Calculations on Y2Pt4PbGa (space group P312) with r2SCAN yield a density of states within about 0.4 eV of the Fermi energy of 0.462 states/eV per atom and a total energy with respect to the P-3m1-ordered phase of -18.05 meV per atom. With HSE06, we obtain for Mo3VS8 (space group Pmm2) a density of states within about 0.4 eV of the Fermi energy of 0.186 states/eV per atom. Calculations on Mn2Co21B6 (space group Fm-3m) with r2SCAN yield a density of states within about 0.4 eV of the Fermi energy of 0.925 states/eV per atom, a spin polarization around the Fermi energy of -54.40 % and a largest local spin magnetic moment μ_spin of 3.546 μB. With r²SCAN+D3(BJ), we obtain for WV2S2Se4 (space group P3m1) (spins alternating (11-20) planes) a density of states within about 0.4 eV of the Fermi energy of 0.332 states/eV per atom and a largest local spin magnetic moment μ_spin of 0.489 μB. Calculations on Mg2Sn5S5Se2 (space group R3m) with LDA yield a density of states within about 0.4 eV of the Fermi energy of 0.066 states/eV per atom. Calculations on InFeIr2 (space group P4/mmm) (P4/mmm order with 67% unlike pairs) with r2SCAN yield a density of states within about 0.4 eV of the Fermi energy of 0.454 states/eV per atom, a spin polarization around the Fermi energy of -38.99 % and a largest local spin magnetic moment μ_spin of 3.362 μB. Calculations on Nb3VTe8 (space group P-6m2) with HSE06+D3(BJ) yield a density of states within about 0.4 eV of the Fermi energy of 0.349 states/eV per atom, a spin polarization around the Fermi energy of -10.94 % and a largest local spin magnetic moment μ_spin of 1.712 μB. With PBEsol, we obtain for TiAg6Al5 (space group Cmmm) (on the lattice of TiRu6Al5) a density of states within about 0.4 eV of the Fermi energy of 0.451 states/eV per atom. With r2SCAN, we obtain for C14 TiCr2 (space group P63/mmc) (-3% biaxial strain in the (0001) plane) a density of states within about 0.4 eV of the Fermi energy of 0.723 states/eV per atom, an energy relative to the unstrained structure of 25.44 meV per atom and an avg. in-plane stress (+ = tension) of -9.883 GPa. Calculations on Cr3NbHf2N6 (space group P3m1) with TM yield a density of states within about 0.4 eV of the Fermi energy of 0.280 states/eV per atom, a spin polarization around the Fermi energy of -16.33 % and a largest local spin magnetic moment μ_spin of 2.575 μB. With mBEEF, we obtain for Zn5Ir6Al (space group Immm) a density of states within about 0.4 eV of the Fermi energy of 0.716 states/eV per atom. With BLYP, we obtain for FeSnPb (space group Ima2) (spins alternating (001) planes) a density of states within about 0.4 eV of the Fermi energy of 0.673 states/eV per atom and a largest local spin magnetic moment μ_spin of 2.172 μB. With HSE06, we obtain for RuCo3NiAg3 (space group P1) (P1 order with 47% unlike pairs) a density of states within about 0.4 eV of the Fermi energy of 0.304 states/eV per atom, a spin polarization around the Fermi energy of -21.16 % and a largest local spin magnetic moment μ_spin of 2.236 μB. Calculations on NbS2 (space group P-6m2) (+4.5% shear strain between [11-20] and [1-100]) with vdW-DF yield a density of states within about 0.4 eV of the Fermi energy of 0.712 states/eV per atom. With MS2, we obtain for Ga3Al3N5Sb (space group Pmm2) a density of states within about 0.4 eV of the Fermi energy of 0.108 states/eV per atom. With rVV10, we obtain for TaSn3SSe7 (space group P3m1) (+1% biaxial strain in the (0001) plane, other dimensions held) a density of states within about 0.4 eV of the Fermi energy of 0.273 states/eV per atom, an energy relative to the unstrained structure of 2.128 meV per atom and an avg. in-plane stress (+ = tension) of 1.261 GPa.